Simulation summary

compound & symmetry & system & theory & electronic DOS in a window of about ±0.4 eV centered on the Fermi energy [states/eV per atom] \\
\hline
C1 Hf2 N2 Ti1 & Imm2, No. 44 & neutral N antisite on the C site, cell size N_atoms = 30 & r²SCAN & 0.310 \\
η2-AlCu & - & Co replacing Cu (site 3 of 3), 1 of 15 replaced & LDA & 0.216 \\
Ag1 Li2 Sn1 & Fm-3m, No. 225 & neutral Ag antisite on the Sn site, cell size N_atoms = 32 & LAK & 0.276 \\
ZrTiSe2S2 & P3m1 & - & r²SCAN+rVV10 & 0.175 \\